Simulation summary

- solid Al2(C7H17N2O)2(Me)4 (C7H17N2O has SMILES CN(C)CC([O-])CN(C)C), molecular crystal, space group P-1, 1 formula unit per primitive cell, hypothetical packing copied from the In analogue, an ordered model of a disordered crystal: rev-vdW-DF2 mean r(Al–O) 1.911 Å, mean r(Al–C) 1.990 Å, minimum intermolecular C–H distance 2.71 Å, shortest intermolecular hydrogen–hydrogen contact distance 2.23 Å, minimum intermolecular N–H distance 2.75 Å, minimum intermolecular Al–C distance 4.27 Å